{"compound": "wurtzite GaN", "system": "interstitial N adjacent to an Al-on-Ga substitution (N_i–Al_Ga), charge-state-specific ground-state geometry", "method": "HSE", "remark": "it may have changed its form; not checked against measurements", "change in formation energy at +2% biaxial strain in the (001) plane (charge 0) [meV]": -411}